rhombohedral Sc2Fe17 (R-3m) by MACE-MPA-0 (machine-learned potential) => V/N 13.0 Å³/atom
γ-copper(I) bromide (F-43m) by GFN1-xTB (tight binding) => computed E_g 2.18 eV [measured: band gap = 2.96 eV (sphalerite, 298 K)]